Calculated properties

- Ge2N2O (Cmc21), (110) surface, 14.8 Å film: MACE-MPA-0 (machine-learned potential) γ_surf 1.22 J/m2
- orthorhombic ordered PtGe0.5Si0.5 (010) (Pmc21, #26), d_slab = 17.9 Å: r2SCAN γ_surf 1.80 J/m2
- trigonal AlWCN (11-20) (P3m1, #156), d_slab = 7.8 Å: PET-OMat-S (machine-learned potential) γ_surf 1.59 J/m2
- rhombohedral BAlSb2 (11-20) (R3m, #160), d_slab = 8.1 Å: r2SCAN γ_surf 0.53 J/m2
- AuBe (P213), (001) surface, 7.0 Å film: SevenNet-l3i5 (machine-learned potential) γ_surf 0.77 J/m2
- rhombohedral PdIr (10-11) (R-3m, #166), d_slab = 7.1 Å: PBE (remark: doubtful: it includes the strain energy of another functional's geometry) γ_surf 1.95 J/m2
- InTe (C2/m), (010) surface, 4.4 Å film: PBEsol γ_surf 0.15 J/m2
- tetragonal Cu2GaBS4 (100) (I-4, #82), d_slab = 12.7 Å: PBEsol γ_surf 1.10 J/m2
- rock-salt NaBr (110), d_slab = 10.5 Å: r2SCAN γ_surf 0.33 J/m2; vs experiment: NaBr (Fm-3m): surface energy = 0.178 J/m² ((001) face, extrapolated to 0 K, cleavage or contact angle)
- orthorhombic InGaAlAs3 (100) (Imm2, #44), d_slab = 8.2 Å: PBEsol γ_surf 0.66 J/m2
- tetragonal PbBr2 (100) (P42/mnm, #136), d_slab = 17.6 Å: PBEsol γ_surf 0.14 J/m2
- MoO2 (Fd-3m), (001) surface, 6.1 Å film: BLYP γ_surf 0.26 J/m2
- monoclinic Te2As2S (010) (C2/m, #12), d_slab = 7.7 Å: PBE γ_surf 0.13 J/m2
- full-Heusler CrCo2Al (110), d_slab = 6.0 Å: PBEsol (remark: doubtful) γ_surf 2.54 J/m2
- CsRbSnF6 (P3m1), (11-20) surface, 12.4 Å film: PBE (remark: doubtful: it includes the strain energy of another functional's geometry) γ_surf 0.25 J/m2
- orthorhombic TaW6 (010) (Fmmm, #69), d_slab = 11.2 Å: r2SCAN γ_surf 3.42 J/m2